Simulation summary

silicon (100) surface in the 2×1 reconstruction with one bromine atom bonded to each dimer atom, surface Si atom (bonded to Br and 3 Si; 2.1 Å below the surface's top heavy atom; one of 8 alike) / r²SCAN+rVV10 / Si-Br bond distance: 2.22 Å / Si-Si bond length (min): 2.35 Å / d_max(Si–Si): 2.42 Å